DFT results

According to B3LYP, Ca3CrZr4(AsO4)8 (space group I-42m) (remark: the magnetic order is undecided) has a magnetic moment of 0.08 μB per atom. At the r²SCAN+U (on a learned potential's structures, which DFT didn't relax again where its forces were small, with any size correction from that potential's own relaxations) level, knebelite (MnFeSiO4) (ion: Cu, by: interstitial, directions: 1) shows a migration barrier for interstitial Cu along the easiest path of 1.148 eV. According to r²SCAN, a (221)-oriented Pt2ZnAl surface (space group Fm-3m) has a surface energy of 1.37 J/m². At the r²SCAN+rVV10 level, the (11-21) surface of AuCd3 (space group P63cm) shows a surface energy of 0.95 J/m².